Calculated properties

Crystal	Space group	Case	Method	Remark	Result
third transition state in the aqueous cleavage of the Zr-N bond of Zr(OH)3-NH2 (a cluster model of the oxidised surface of a nitride of Zr) by H3PO4	-	3 further explicit waters, etchant at 1 mol/L, a path on which the metal first binds the new group; at this point: Zr-N breaks and H transfer	ωB97M-V/SMD//B3LYP-D4	-	Wiberg bond index (WBI) for the Zr-N bond to the departing group 0.10; partial charge on the central Zr from IAO population analysis 1.74 e; IAO charge on the leaving N -0.84 e
SnO2 (P42/mnm) doped on the Sn site at an atomic ratio Nb/(Nb + Sn) = 3.12% (8.6×10²⁰ cm⁻³)	-	periodic dopants in the neutral charge state, lattice vectors of the r2SCAN-relaxed undoped host, spin-orbit effects omitted	LAK on r2SCAN geometries	not checked against measurements; dopant states pin the Fermi level, so the carrier count is an estimate	mean energy of the lowest majority-spin Nb d level in the conduction band (above the valence band edge) 2.81 eV; bottom of the lowest majority-spin Nb d level in the conduction band (above the valence band edge) 2.78 eV; top of the lowest majority-spin Nb d level in the conduction band (above the valence band edge) 2.82 eV; lowest majority-spin Nb d-level occupancy in the CB 85 %; share on Nb of the lowest majority-spin Nb d level in the conduction band 73 %
reaction GaH2(g) + e⁻ → GaH(g) + H⁻(g)	-	-	B2GP-PLYP-D3(BJ)//ωB97X-D3(BJ)	not checked against measurements	thermochemical threshold E_th(0 K) 1.12 eV
an N vacancy in a stack of amorphous HfO2 between TaN(001) electrodes	-	4.5 Å inside the electrode from interface 1, at a site bonded to 6 Ta, 8.0×10¹³ per cm²	HSE06 hybrid DFT	one site in one model; only its sign was checked against measurements	electron injection barrier shift (positive = EWF increase) -0.01 eV
Ga-As hydrolysis step in acidic wet etching of GaAs (modeled by the Ga(OH)2(H2O)-AsH2 cluster) with aqueous H3O⁺	-	with 3 extra water molecules treated explicitly, 1 mol L⁻¹ etchant, via hydrolysis	LC-ωPBE-D3(BJ)/SMD//B3LYP-D4	this method missed its lab check; in ωB97M-V/SMD it lies below a neighboring minimum, so is no barrier from that side; includes the metal's uptake of water; the metal may hold too few waters	ΔG‡(TS2) with respect to the separated reactants for Ga–As bond scission at 25 °C 6.7 kJ mol⁻¹
a free-standing (111) film of 5 cation layers cut from polar orthorhombic (Pca21) Hf0.5Zr0.5O2	-	polar axis c, Hf and Zr in alternate planes, with 1 × (O replaced by N on the positive face and O replaced by F on the negative face) per 45 Å² cell	r2SCAN+rVV10	not checked against measurements	effective co-ordination number of cation layer 1, counting inwards from the face with positive bound polarisation charge 5.6; effective co-ordination number of cation layer 2, counting inwards from the face with positive bound polarisation charge 6.8; effective co-ordination number of cation layer 3, counting inwards from the face with positive bound polarisation charge 6.8; effective co-ordination number of cation layer 4, counting inwards from the face with positive bound polarisation charge 6.8; effective co-ordination number of cation layer 5, counting inwards from the face with positive bound polarisation charge 5.9
clean W(110)	-	HfCl4 adsorbed on a full inhibitor layer of 1,2,4-triazole (bound by triazole → C2H3N3*; 2.7 per nm²), surface cell area 1.48 nm²	transition-state theory on r2SCAN+rVV10	not checked against measurements; with estimated vibrations	activation energy of non-dissociative desorption at 250 °C (Arrhenius) 1.60 eV; log10(A_des / s⁻¹) for molecular desorption at 250 °C 18.3; log10 of the first-order rate constant for molecular desorption in s⁻¹ at 150 °C -0.7; log10 of the first-order rate constant for molecular desorption in s⁻¹ at 250 °C 2.9; log10 of the first-order rate constant for molecular desorption in s⁻¹ at 350 °C 5.4
a-SiCN:H with 39 at.% H (modeled as Si36N22C28H54)	-	reaction Si-H + HCl → Si-Cl + H2 of one molecule with one Si-H bond, at one 1.5 Å bond picked for a low product, with the attacked Si bonded to 1 H, 1 N and 2 C, and the leaving H to 1 Si, with the molecule beside it, before it reacts	r2SCAN+rVV10	the glass is a bond-switching model	Si–H distance (attacked atom to leaving atom) 1.49 angstrom; r(Si_attacked–Cl_molecule) 7.00 angstrom; Cl(molecule)–H(transferred) distance 1.28 angstrom; internuclear distance r between the leaving and transferred H atoms 6.64 angstrom
an O vacancy near the interface of SiO2 on the polar faces of GaN	-	1.2 Å into the amorphous SiO2 from interface 1, the Ga face, (0001), of GaN against SiO2, total charge +1, reaction: H in the O vacancy → the vacancy + H on a nearby anion	HISS	one path at one site in one model; the products have a lower arrangement; not checked against measurements	activation energy of the reverse reaction 1.57 eV; reaction energy 1.14 eV
bond scission in Ta(NH)Br3* to give TaBr3* and NH* on the N-terminated ε-TaN(10-11) slab	-	-	harmonic transition-state theory on r2SCAN+rVV10//rev-vdW-DF2	the same calculation in rev-vdW-DF2 missed its lab check on barriers; the saddle has no imaginary mode on a rigid slab; the barrier may be too low, as DFT didn't follow the whole path	decadic logarithm of the forward rate coefficient in s⁻¹ at 200 °C 6.4; decadic logarithm of the forward rate coefficient in s⁻¹ at 300 °C 7.5; decadic logarithm of the forward rate coefficient in s⁻¹ at 400 °C 8.2; log10 of the reverse reaction rate per site in s⁻¹ at unit coverages and 300 °C 5.2
gas-phase dissociative electron attachment e⁻ + CMe4 → CH2tBu⁻ + H	-	parent molecule: neopentane	PBE0-D3(BJ)//ωB97X-D3(BJ)	not checked against measurements	thermochemical threshold E_th(0 K) 4.23 eV
amorphous In-Ga-Zn oxide (In:Ga:Zn = 1:3:6)	-	84 O atoms, defect-free, quenched sample 4	r2SCAN meta-GGA	not checked against measurements; a learned potential made the glass	mean initial-state ΔE_B(O 1s) of the 11 atoms bonded to 1 In, 1 Ga and 2 Zn (vs. mean of all O) -0.01 eV; mean initial-state ΔE_B(O 1s) for the 4 sites with 1 In + 2 Zn coordination (zero at the mean of all O sites) -0.51 eV; mean initial-state ΔE_B(O 1s) for the 4 sites with 1 In + 3 Zn coordination (zero at the mean of all O sites) -0.19 eV; average initial-state O 1s binding energy shift of the 6 atoms coordinated by 4 Zn, relative to the average over all O atoms 0.08 eV
gaseous Al(PH3)⁻	-	triplet, anion of: (phosphine)aluminium	ωB97X-D3(BJ)	-	interatomic distance d(Al-P) 2.461 angstrom
aqueous conversion of [MnF3(H2O)3]⁻ (distorted octahedral, sextet) to [MnF3(H2O)2]⁻ (trigonal bipyramidal, sextet)	-	balancing H2O in the liquid state	ωB97M-V/SMD//B3LYP-D4 with no outer waters	not checked against measurements	standard free energy change ΔG° at 25 °C -14.1 kJ mol⁻¹
chlorinated monoclinic HfO2(-111) surface at a Cl coverage of 9.2 nm⁻²	-	reaction Hf(OCH3)2* + Cl* + CH3OH(g) → Hf(OCH3)3* + HCl(g) at a top Hf atom (originally bonded to 4 O and 3 Cl), 1.31 nm² supercell	RPBE//r2SCAN+rVV10	not checked against measurements; includes the strain of a crowded layer; may include a rearrangement of the surface	reaction energy of the ligand uptake step -1.69 eV
GeSi3	P-4m2	Bi on Ge's site, an ordered alloy	r2SCAN with HSE06 band edges	a further charge may be stable; this method missed its lab check	most positive stable charge 1 e; minimum stable charge state 0.00 e